one-shot HSE06 on r2SCAN+rVV10 orbitals and geometries gives a Pca2_1 Hf0.5Zr0.5O2 (100) slab in vacuum (6 cation layers) (unpassivated surfaces, -1.5% equibiaxial strain, polar direction c, Hf and Zr ordered in alternate layers) (remark: not checked against measurements) a surface energy γ (mean of both faces, relative to the equally strained crystal) of 1.5 J/m^2, a total energy minus that of the strain-free bulk P21/c structure of 464.8 meV per cation and a relative energy of the identically strained bulk counterpart (unstrained monoclinic P21/c bulk taken as zero) of 88.0 meV per cation.
one-shot HSE06 on r2SCAN+rVV10 orbitals and geometries gives a free-standing (100) film of 6 cation layers cut from monoclinic (P21/c) HfO2 (with 1 H2O taken up on each face per 27 Å² cell) (remark: the same calculation in r2SCAN+rVV10 missed its lab check) a surface energy γ (mean of both faces, relative to the crystal and free H2O at 0 K) of 0.8 J/m^2 and an adsorption energy per H2O relative to the bare film (negative if favorable) of -1.781 eV.
PBEsol on r2SCAN+rVV10 geometries gives a Pca2_1 ZrO2 (011) slab in vacuum (6 cation layers) (polar along c, added OH⁻/H⁺ ion pairs at 1 per 38 Å² cell, anion on the positive face and cation on the negative) (remark: not checked against measurements) a surface energy γ (mean of both faces, relative to the crystal and free H2O at 0 K) of 1.1 J/m^2, an energy with respect to the bulk monoclinic (P21/c) phase and isolated H2O at 0 K of 466.6 meV per cation and a ΔE_bulk of the parent phase relative to the m-phase (P21/c) of 52.3 meV per cation.